Relaxed structures from a DFT study of Sc on Si's site at the C core of the Frank partial of vacancy type in SiC (P63mc)

They can include metastable forms and reference structures, such as a clean host or a free molecule. Learned potentials proposed many of the starting structures, and made any amorphous part.

The defect in the dipole's cell (C360ScSi359, charge +2, net moment 1 μB), relaxed in r2SCAN:
720
Lattice="15.9459 -19.0004 0.0069 16.0182 19.0004 0.1043 0 0 12.3107" pbc="T T T"
Si 17.697 -13.536 0.034
C 17.715 -11.623 0.044
Si 15.939 -10.964 0.028
C 15.941 -9.072 0.035
C 3.56 2.266 0.026
Si 21.261 -10.858 0.067
C 21.255 -8.979 0.065
Si 19.475 -8.42 0.057
Si 24.803 -8.029 0.071
C 19.488 -6.537 0.068
Si 15.994 -5.931 0.054
Si 21.242 -5.855 0.075
C 16.044 -4.061 0.08
C 21.26 -3.992 0.09
Si 12.566 -3.353 0.061
Si 17.806 -3.434 0.094
C 17.879 -1.562 0.129
C 12.663 -1.517 0.129
Si 16.142 -0.934 0.126
Si 21.361 -0.909 0.142
Si 14.377 1.548 0.144
Si 5.357 3.019 0.069
C 8.991 3.023 0.109
C 14.284 3.408 0.125
C 19.485 3.423 0.14
Si 10.718 3.772 0.118
Si 21.242 3.989 0.139
Si 16.026 4.058 0.126
C 5.36 4.935 0.063
C 10.697 5.63 0.102
Si 7.112 5.787 0.08
C 21.269 5.849 0.103
C 16.005 5.931 0.109
Si 12.46 6.389 0.104
Si 17.767 6.572 0.107
C 7.125 7.68 0.075
C 12.472 8.264 0.09
C 17.768 8.466 0.088
Si 10.665 8.695 0.084
Si 15.993 9.081 0.088
C 10.667 10.572 0.07
Si 10.958 -0.844 0.15
C 10.967 0.928 0.156
C 16.115 0.93 0.152
Si 19.535 1.554 0.2
Sc 8.822 0.935 0.307
C 21.271 0.919 0.289
C 8.03 -3.393 1.339
Si 7.991 -5.288 1.43
C 25.256 0.463 1.356
C 16.76 -16.742 1.536
C 13.226 -14.039 1.526
Si 15.02 -13.483 1.548
C 9.728 -11.11 1.52
Si 13.285 -10.83 1.546
C 7.948 -8.406 1.494
Si 11.525 -8.172 1.53
C 11.541 -6.293 1.533
C 6.175 -5.689 1.486
C 2.628 -2.895 1.481
Si 4.449 -2.302 1.478
Si 24.23 -1.1 1.543
Si 0.742 0.335 1.51
Si 6.078 0.446 1.463
Si 27.177 0.532 1.502
C 18.603 -14.177 1.577
Si 20.381 -13.467 1.604
C 15.041 -11.568 1.562
C 20.395 -11.556 1.605
Si 18.6 -10.975 1.588
C 18.6 -9.083 1.592
C 13.274 -8.941 1.552
C 23.927 -8.733 1.611
Si 16.833 -8.451 1.58
Si 22.122 -8.289 1.607
C 16.854 -6.565 1.592
C 22.123 -6.426 1.613
Si 18.618 -5.93 1.608
Si 13.357 -5.847 1.567
Si 23.871 -5.701 1.606
C 18.656 -4.059 1.628
C 13.417 -3.995 1.595
C 23.849 -3.883 1.601
Si 15.199 -3.422 1.618
Si 20.405 -3.398 1.635
Si 9.848 -3.089 1.556
Si 25.502 -2.97 1.6
C 29.111 -2.931 1.585
C 4.361 -0.341 1.556
C 30.871 -0.302 1.589
C 6.308 2.412 1.617
C 27.356 2.519 1.585
Si 2.627 2.908 1.557
Si 29.174 3.028 1.61
Si 8.047 3.394 1.637
Si 23.869 3.797 1.581
C 8.014 5.274 1.644
C 23.926 5.642 1.593
C 13.367 5.842 1.645
C 18.635 5.933 1.649
Si 25.747 5.994 1.611
Si 9.783 6.123 1.636
Si 15.124 6.539 1.645
Si 20.41 6.506 1.64
C 9.798 7.998 1.628
Si 7.983 8.395 1.617
C 15.124 8.426 1.63
C 20.415 8.389 1.621
Si 23.991 8.705 1.607
Si 13.333 8.949 1.627
Si 18.655 9.076 1.624
C 13.323 10.847 1.612
C 18.645 10.978 1.61
Si 11.515 11.306 1.607
Si 22.205 11.396 1.605
Si 16.861 11.634 1.61
C 11.501 13.22 1.597
C 16.847 13.559 1.598
Si 13.221 14.091 1.593
Si 18.642 14.173 1.596
Si 14.965 16.757 1.585
C 15.279 -1.556 1.654
C 20.496 -1.539 1.673
Si 13.555 -0.918 1.658
Si 18.738 -0.933 1.672
C 13.539 0.924 1.681
C 18.69 0.93 1.725
Si 11.786 1.504 1.669
Si 16.954 1.564 1.692
C 11.666 3.322 1.66
C 16.888 3.44 1.668
C 22.084 3.36 1.683
Si 13.403 3.991 1.66
Si 18.635 4.057 1.673
C 9.925 -1.245 1.754
Si 22.162 1.516 1.868
C 8.711 -0.339 2.143
C 7.351 -0.723 2.293
Si 7.171 -2.608 2.82
Si 24.472 1.275 2.84
C 14.026 -16.689 3.045
Si 8.857 -7.883 3.03
C 8.855 -5.989 2.992
Si 5.314 -4.971 3.023
C 5.34 -3.013 2.998
Si 15.849 -16.086 3.072
C 15.902 -14.165 3.089
Si 17.694 -13.535 3.112
Si 12.374 -13.302 3.065
C 17.714 -11.623 3.122
C 12.383 -11.391 3.08
Si 15.938 -10.964 3.106
Si 21.259 -10.856 3.149
Si 10.636 -10.586 3.062
C 15.941 -9.072 3.113
C 21.254 -8.978 3.144
C 10.608 -8.698 3.063
Si 14.186 -8.374 3.096
Si 19.475 -8.42 3.135
Si 24.803 -8.029 3.15
C 14.211 -6.497 3.106
C 19.488 -6.537 3.146
C 24.805 -6.161 3.145
Si 15.995 -5.931 3.13
Si 10.686 -5.615 3.067
Si 26.526 -5.261 3.143
C 10.743 -3.751 3.093
Si 12.579 -3.36 3.135
Si 22.997 -3.309 3.138
C 26.497 -3.333 3.137
Si 28.157 -2.331 3.119
C 23.158 -1.414 3.112
C 1.671 -0.313 3.056
C 28.051 -0.269 3.068
Si 3.475 0.333 3.08
Si 29.938 0.359 3.119
C 3.556 2.267 3.099
Si 5.351 3 3.132
C 24.689 3.092 3.101
Si 26.534 3.321 3.13
C 5.357 4.926 3.144
C 26.595 5.241 3.15
Si 23.068 6.321 3.141
C 23.073 8.195 3.145
C 10.667 10.571 3.149
C 21.306 10.841 3.147
Si 14.178 11.556 3.148
Si 19.539 11.58 3.148
C 14.152 13.498 3.135
C 19.531 13.504 3.136
Si 15.931 14.189 3.135
C 15.903 16.121 3.127
Si 17.718 16.755 3.131
Si 21.243 -5.856 3.153
C 16.045 -4.061 3.154
C 21.26 -3.992 3.168
Si 17.807 -3.435 3.169
C 17.88 -1.562 3.202
C 12.717 -1.53 3.2
Si 11.026 -0.893 3.235
Si 16.142 -0.935 3.196
Si 21.362 -0.909 3.219
C 11.035 0.899 3.249
C 16.116 0.93 3.224
Si 14.38 1.549 3.213
C 8.968 2.869 3.192
C 14.285 3.408 3.201
C 19.485 3.423 3.217
Si 10.742 3.756 3.195
Si 21.241 3.989 3.217
Si 16.027 4.057 3.203
C 10.683 5.609 3.181
Si 7.103 5.788 3.171
C 21.269 5.849 3.181
C 16.005 5.931 3.187
Si 12.46 6.381 3.181
Si 17.767 6.572 3.185
C 7.122 7.681 3.161
C 12.469 8.257 3.169
C 17.768 8.466 3.167
Si 10.663 8.694 3.164
Si 21.32 8.947 3.157
Si 15.993 9.081 3.166
C 15.978 10.985 3.152
Si 9.244 1.035 3.347
Si 19.535 1.553 3.276
C 21.27 0.919 3.366
C 8.034 -3.375 4.409
C 25.256 0.463 4.435
Si 7.995 -5.275 4.508
C 16.76 -16.742 4.613
C 13.226 -14.039 4.605
Si 15.02 -13.483 4.626
C 15.041 -11.568 4.64
C 9.728 -11.11 4.598
Si 13.285 -10.83 4.623
C 13.275 -8.94 4.629
C 7.948 -8.405 4.571
Si 11.525 -8.172 4.606
C 11.543 -6.292 4.607
Si 13.36 -5.85 4.644
C 6.179 -5.683 4.562
Si 9.858 -3.069 4.621
C 2.633 -2.891 4.562
Si 4.459 -2.309 4.55
Si 24.229 -1.1 4.621
C 4.424 -0.334 4.609
Si 0.745 0.335 4.587
Si 27.177 0.532 4.58
Si 2.625 2.908 4.631
C 18.601 -14.179 4.655
Si 20.379 -13.473 4.68
C 20.394 -11.561 4.684
Si 18.6 -10.976 4.667
C 18.601 -9.084 4.67
C 23.929 -8.735 4.69
Si 16.833 -8.451 4.657
Si 22.123 -8.291 4.685
C 16.854 -6.565 4.669
C 22.124 -6.427 4.691
Si 18.619 -5.93 4.685
Si 23.872 -5.701 4.684
C 18.656 -4.059 4.705
C 13.424 -3.999 4.671
C 23.849 -3.883 4.679
Si 15.206 -3.425 4.695
Si 20.405 -3.398 4.713
Si 25.501 -2.97 4.678
C 29.111 -2.931 4.664
C 15.299 -1.56 4.733
C 20.496 -1.539 4.75
Si 13.582 -0.927 4.737
Si 18.739 -0.934 4.748
C 30.873 -0.302 4.668
Si 6.142 0.414 4.679
C 6.299 2.354 4.666
C 27.356 2.519 4.663
Si 29.174 3.028 4.688
Si 8.028 3.33 4.721
C 11.671 3.311 4.741
C 16.888 3.439 4.745
Si 23.869 3.796 4.659
Si 13.411 3.99 4.738
C 8.018 5.225 4.709
C 23.926 5.642 4.67
C 13.367 5.84 4.723
C 18.635 5.932 4.727
Si 25.747 5.994 4.689
Si 9.777 6.108 4.716
Si 15.125 6.538 4.723
Si 20.41 6.506 4.718
C 9.797 7.987 4.704
Si 7.984 8.393 4.695
C 15.123 8.425 4.708
C 20.415 8.389 4.7
Si 23.991 8.706 4.684
Si 13.331 8.946 4.705
Si 18.655 9.076 4.704
C 13.323 10.845 4.69
C 18.645 10.979 4.692
Si 11.515 11.306 4.686
Si 22.207 11.399 4.683
Si 16.862 11.635 4.689
C 11.501 13.219 4.676
C 16.848 13.561 4.677
Si 13.221 14.091 4.671
Si 18.644 14.174 4.674
Si 14.966 16.757 4.664
C 10.022 -1.23 4.792
C 13.567 0.917 4.76
C 18.691 0.929 4.802
Si 11.837 1.499 4.776
Si 16.955 1.563 4.768
C 22.084 3.36 4.761
Si 18.636 4.056 4.751
C 8.823 -0.194 4.926
Si 22.161 1.515 4.946
C 7.479 -0.688 5.242
Si 7.229 -2.565 5.897
Si 24.471 1.275 5.918
C 14.028 -16.689 6.124
Si 12.374 -13.302 6.143
Si 10.636 -10.586 6.139
C 10.609 -8.698 6.139
Si 8.859 -7.883 6.106
C 8.859 -5.988 6.066
Si 10.689 -5.612 6.139
Si 5.332 -4.954 6.1
C 5.378 -2.977 6.072
C 1.686 -0.313 6.126
C 28.053 -0.269 6.146
Si 15.852 -16.087 6.151
C 15.903 -14.166 6.167
Si 17.695 -13.538 6.19
C 17.714 -11.625 6.2
C 12.383 -11.391 6.158
Si 15.938 -10.964 6.184
Si 21.262 -10.864 6.224
C 15.942 -9.073 6.191
C 21.257 -8.983 6.221
Si 14.187 -8.375 6.174
Si 19.477 -8.423 6.213
Si 24.804 -8.028 6.227
C 14.213 -6.499 6.184
C 19.488 -6.538 6.224
C 24.806 -6.161 6.222
Si 15.996 -5.932 6.208
Si 21.242 -5.856 6.231
Si 26.527 -5.261 6.221
C 16.048 -4.063 6.232
C 21.259 -3.992 6.246
C 10.75 -3.748 6.161
Si 12.588 -3.363 6.21
Si 17.81 -3.435 6.248
Si 22.996 -3.309 6.216
C 26.497 -3.333 6.215
Si 28.158 -2.33 6.197
C 23.157 -1.414 6.19
Si 3.488 0.338 6.153
Si 29.942 0.359 6.198
C 3.554 2.264 6.174
Si 5.342 2.981 6.206
C 24.689 3.092 6.179
Si 26.533 3.321 6.208
C 5.362 4.907 6.212
C 26.595 5.242 6.228
Si 7.111 5.766 6.24
Si 23.068 6.321 6.219
C 7.125 7.664 6.232
C 23.073 8.195 6.222
C 12.468 8.255 6.246
C 17.768 8.466 6.246
Si 10.662 8.69 6.241
Si 21.321 8.949 6.234
Si 15.992 9.081 6.244
C 10.667 10.568 6.226
C 21.308 10.843 6.225
C 15.979 10.986 6.231
Si 14.179 11.556 6.226
Si 19.545 11.586 6.226
C 14.154 13.498 6.213
C 19.544 13.517 6.213
Si 15.933 14.191 6.214
C 15.907 16.123 6.205
Si 17.723 16.755 6.21
C 17.887 -1.564 6.281
C 12.743 -1.535 6.277
Si 11.054 -0.904 6.3
Si 16.153 -0.937 6.276
Si 21.36 -0.91 6.297
C 11.057 0.892 6.328
C 16.125 0.928 6.304
Si 14.394 1.547 6.298
C 8.965 2.841 6.267
C 14.287 3.406 6.28
C 19.484 3.422 6.295
Si 10.738 3.748 6.275
Si 21.241 3.988 6.294
Si 16.03 4.057 6.282
C 10.681 5.601 6.258
C 21.269 5.849 6.259
C 16.005 5.93 6.265
Si 12.459 6.378 6.26
Si 17.768 6.572 6.263
C 21.269 0.918 6.444
Si 9.262 1.006 6.4
Si 19.534 1.552 6.354
C 8.053 -3.382 7.48
C 25.256 0.463 7.512
C 7.949 -8.405 7.646
C 6.185 -5.678 7.64
Si 8.003 -5.278 7.583
C 2.644 -2.886 7.639
Si 4.473 -2.298 7.628
C 16.767 -16.742 7.693
C 18.604 -14.183 7.732
C 13.226 -14.038 7.682
Si 15.02 -13.483 7.704
C 15.041 -11.569 7.718
C 9.729 -11.11 7.675
Si 18.602 -10.98 7.743
Si 13.285 -10.83 7.701
C 18.602 -9.086 7.747
C 13.276 -8.941 7.707
Si 16.834 -8.452 7.735
Si 11.527 -8.174 7.682
C 16.854 -6.566 7.749
C 11.545 -6.296 7.681
Si 13.362 -5.852 7.721
C 13.428 -4.003 7.749
Si 9.872 -3.074 7.692
C 29.114 -2.929 7.741
Si 24.228 -1.1 7.698
C 4.438 -0.325 7.683
C 30.882 -0.301 7.745
Si 0.762 0.336 7.667
Si 6.157 0.421 7.711
Si 27.177 0.532 7.658
C 6.303 2.349 7.746
C 27.357 2.52 7.741
Si 2.633 2.905 7.716
Si 23.869 3.797 7.737
C 23.926 5.642 7.748
Si 13.222 14.092 7.749
Si 14.97 16.759 7.742
Si 20.385 -13.486 7.759
C 20.397 -11.569 7.759
C 23.929 -8.736 7.764
Si 22.123 -8.291 7.762
C 22.124 -6.427 7.768
Si 18.618 -5.93 7.764
Si 23.872 -5.701 7.761
C 18.655 -4.059 7.785
C 23.849 -3.883 7.757
Si 15.209 -3.426 7.774
Si 20.404 -3.398 7.791
Si 25.501 -2.97 7.755
C 15.309 -1.561 7.812
C 20.495 -1.54 7.83
C 10.037 -1.235 7.842
Si 13.595 -0.928 7.815
Si 18.738 -0.935 7.83
C 13.574 0.915 7.84
Si 29.174 3.029 7.766
Si 8.032 3.322 7.8
C 11.671 3.309 7.819
C 16.888 3.438 7.824
C 22.084 3.359 7.838
Si 13.41 3.989 7.818
Si 18.636 4.056 7.829
C 8.02 5.218 7.783
C 13.366 5.839 7.801
C 18.635 5.932 7.805
Si 25.747 5.994 7.767
Si 9.777 6.106 7.794
Si 15.124 6.538 7.801
Si 20.41 6.506 7.795
C 9.797 7.985 7.78
Si 7.984 8.392 7.768
C 15.123 8.424 7.786
C 20.416 8.39 7.777
Si 23.992 8.706 7.761
Si 13.331 8.946 7.783
Si 18.656 9.079 7.781
C 13.323 10.845 7.767
C 18.648 10.982 7.768
Si 11.516 11.306 7.762
Si 22.209 11.402 7.76
Si 16.864 11.637 7.766
C 11.502 13.22 7.753
C 16.853 13.564 7.754
Si 18.65 14.179 7.752
C 8.838 -0.197 7.93
C 18.691 0.929 7.882
Si 11.844 1.496 7.859
Si 16.956 1.562 7.85
Si 22.161 1.515 8.023
C 7.487 -0.706 8.239
Si 7.24 -2.562 8.955
Si 24.472 1.275 8.996
C 8.862 -5.995 9.142
C 14.029 -16.689 9.2
Si 15.852 -16.086 9.228
C 15.904 -14.165 9.244
Si 12.374 -13.302 9.221
C 12.383 -11.391 9.236
Si 10.637 -10.586 9.217
C 10.61 -8.698 9.217
Si 8.86 -7.886 9.183
Si 10.692 -5.624 9.213
Si 5.336 -4.949 9.178
C 10.758 -3.764 9.231
C 5.387 -2.969 9.151
C 1.706 -0.311 9.209
C 28.053 -0.268 9.222
Si 17.696 -13.538 9.268
C 17.714 -11.625 9.277
Si 15.939 -10.964 9.261
Si 21.261 -10.86 9.298
C 15.942 -9.073 9.269
C 21.255 -8.98 9.297
Si 14.186 -8.374 9.253
Si 19.476 -8.421 9.291
Si 24.803 -8.029 9.304
C 14.21 -6.497 9.265
C 19.488 -6.538 9.302
C 24.806 -6.161 9.299
Si 15.994 -5.932 9.288
Si 21.242 -5.856 9.309
Si 26.526 -5.261 9.297
C 16.044 -4.061 9.315
C 21.259 -3.992 9.324
Si 12.592 -3.367 9.287
Si 17.807 -3.435 9.328
Si 22.996 -3.309 9.294
C 26.497 -3.333 9.292
Si 28.158 -2.33 9.274
C 12.751 -1.54 9.349
C 23.158 -1.414 9.268
Si 3.527 0.34 9.252
Si 29.942 0.36 9.272
C 3.57 2.263 9.261
C 8.964 2.843 9.348
Si 5.369 2.963 9.31
C 24.689 3.092 9.257
Si 26.534 3.322 9.285
C 5.368 4.901 9.293
C 26.595 5.242 9.305
C 10.681 5.603 9.335
Si 7.107 5.78 9.309
C 21.269 5.849 9.337
C 16.006 5.931 9.342
Si 23.068 6.322 9.296
Si 12.459 6.379 9.338
Si 17.768 6.573 9.34
C 7.123 7.676 9.301
C 23.074 8.195 9.299
C 12.468 8.256 9.324
C 17.768 8.467 9.322
Si 10.663 8.692 9.317
Si 21.321 8.949 9.311
Si 15.993 9.081 9.321
C 10.667 10.57 9.302
C 21.309 10.843 9.301
C 15.979 10.987 9.307
Si 14.179 11.557 9.303
Si 19.547 11.589 9.303
C 14.155 13.5 9.29
C 19.547 13.52 9.291
Si 15.936 14.193 9.291
C 15.911 16.125 9.282
Si 17.732 16.759 9.289
C 17.881 -1.563 9.365
Si 11.071 -0.907 9.353
Si 16.144 -0.936 9.363
Si 21.361 -0.91 9.375
C 11.054 0.886 9.4
C 16.121 0.928 9.387
Si 9.258 0.999 9.437
Si 14.387 1.547 9.384
Si 19.534 1.553 9.433
C 14.286 3.406 9.359
C 19.485 3.423 9.373
Si 10.738 3.749 9.356
Si 21.241 3.989 9.372
Si 16.028 4.057 9.36
C 21.27 0.919 9.522
C 8.056 -3.402 10.552
C 25.256 0.463 10.589
C 7.949 -8.406 10.725
C 6.182 -5.683 10.718
Si 8.001 -5.289 10.657
C 2.646 -2.886 10.718
Si 4.477 -2.29 10.713
C 8.802 -0.435 10.742
Si 0.752 0.336 10.737
Si 27.177 0.532 10.734
C 16.765 -16.742 10.768
C 18.605 -14.179 10.809
C 13.226 -14.038 10.759
Si 15.02 -13.483 10.781
Si 20.386 -13.475 10.831
C 15.041 -11.568 10.795
C 20.397 -11.561 10.833
C 9.729 -11.11 10.753
Si 18.602 -10.977 10.82
Si 13.285 -10.83 10.779
C 18.601 -9.084 10.825
C 13.274 -8.94 10.785
C 23.928 -8.734 10.842
Si 16.833 -8.452 10.813
Si 22.122 -8.29 10.839
Si 11.525 -8.172 10.762
C 16.854 -6.565 10.826
C 22.124 -6.426 10.846
C 11.54 -6.292 10.765
Si 18.618 -5.93 10.842
Si 13.357 -5.848 10.803
Si 23.871 -5.701 10.839
C 13.417 -3.996 10.836
C 23.849 -3.883 10.834
Si 9.88 -3.122 10.766
Si 25.501 -2.97 10.832
C 29.112 -2.93 10.817
Si 24.229 -1.1 10.776
C 4.444 -0.331 10.801
C 30.877 -0.301 10.818
C 27.357 2.52 10.818
Si 2.633 2.906 10.793
Si 29.174 3.028 10.843
Si 23.869 3.797 10.814
C 8.014 5.263 10.844
C 23.926 5.642 10.826
Si 25.747 5.994 10.844
Si 7.984 8.394 10.844
Si 23.992 8.706 10.839
C 13.323 10.847 10.843
C 18.648 10.982 10.844
Si 11.515 11.306 10.84
Si 22.207 11.4 10.838
Si 16.863 11.637 10.843
C 11.501 13.22 10.83
C 16.853 13.564 10.832
Si 13.221 14.092 10.825
Si 18.65 14.18 10.83
Si 14.968 16.758 10.817
C 18.656 -4.059 10.863
Si 15.2 -3.423 10.856
Si 20.404 -3.398 10.869
C 15.283 -1.557 10.9
C 20.495 -1.539 10.907
C 10.028 -1.283 10.871
Si 13.56 -0.919 10.905
Si 18.738 -0.934 10.908
C 13.55 0.922 10.918
Si 16.955 1.563 10.929
C 6.328 2.375 10.867
C 11.667 3.319 10.897
Si 8.054 3.374 10.891
C 16.888 3.439 10.902
C 22.084 3.36 10.916
Si 13.403 3.99 10.895
Si 18.635 4.056 10.907
C 13.367 5.842 10.878
C 18.635 5.932 10.882
Si 9.78 6.119 10.872
Si 15.124 6.539 10.878
Si 20.41 6.506 10.873
C 9.798 7.996 10.856
C 15.124 8.425 10.862
C 20.416 8.39 10.854
Si 13.332 8.948 10.859
Si 18.656 9.079 10.857
C 18.691 0.93 10.961
Si 11.801 1.502 10.957
Si 22.162 1.516 11.101
C 7.565 -0.765 11.27
Si 6.134 0.451 11.266
Si 7.252 -2.604 12.043
Si 24.472 1.275 12.073
C 8.854 -5.995 12.224
C 5.386 -2.975 12.232
C 14.028 -16.689 12.277
Si 15.851 -16.087 12.304
C 15.904 -14.165 12.321
Si 12.374 -13.302 12.298
C 12.383 -11.391 12.313
Si 10.637 -10.586 12.295
C 10.609 -8.698 12.296
Si 14.185 -8.374 12.33
Si 8.857 -7.887 12.262
C 14.21 -6.497 12.342
Si 10.683 -5.621 12.302
Si 5.332 -4.955 12.257
C 10.737 -3.756 12.331
C 23.158 -1.414 12.345
C 1.663 -0.315 12.282
C 28.053 -0.269 12.299
Si 3.461 0.324 12.321
Si 29.941 0.359 12.349
C 24.689 3.092 12.334
C 24.805 -6.161 12.377
Si 26.526 -5.261 12.375
Si 22.997 -3.309 12.371
C 26.497 -3.333 12.37
Si 28.158 -2.331 12.351
Si 26.534 3.321 12.363
C 26.595 5.242 12.383
Si 23.068 6.322 12.374
C 23.074 8.195 12.377
Si 21.32 8.947 12.389
C 21.307 10.841 12.378
C 15.978 10.986 12.384
Si 14.178 11.557 12.38
Si 19.545 11.586 12.381
C 14.153 13.498 12.367
C 19.544 13.517 12.37
Si 15.932 14.19 12.368
C 15.903 16.121 12.358
Si 17.718 16.754 12.363
